rhombohedral Ba3Se4Zn (#167) (ε = +1.6% along [0001], all other strain components zero) was studied in GW (G₀W₀@HSE06), where its calculated smallest direct gap equals 3.166 eV and its median energy of the optical transitions equals 6.908 eV.

tetragonal AsCuPdSbSr (#129) was studied in MACE-MPA-0 (machine-learned potential), where its volume equals 22 Å³ per atom.

Within rVV10, In4Te2SeS (R3m) (+1.5% biaxial strain in the (0001) plane) is found to have a volume of 33 Å³ per atom.

BeAs2 (P21/c) (at 5 GPa) was studied in DFT-r2SCAN, where its volume equals 18 Å³ per atom.